* amorphous InGaZnO4, Ga atom (bonded to 5 O; 3.12 Å from the defect) at interstitial H (charge -1; as a hydroxyl; nearest metals In at 2.6 Å, Zn at 2.6 Å, Ga at 2.7 Å, In at 2.7 Å and In at 2.7 Å): DFT (r2SCAN) (remark: not checked against measurements; a learned potential made the glass; metals trap two of the electrons, and in HSE06 such forms are almost never as stable as charge +1; without the cell's charged background, about 0.2 eV higher per unit of positive charge; with the core hole its sign may differ) ΔEB(Ga 1s, initial state) with respect to the pristine-film Ga average -0.36 eV, change in the atom's initial-state Ga 1s binding energy on introducing the defect 0.17 eV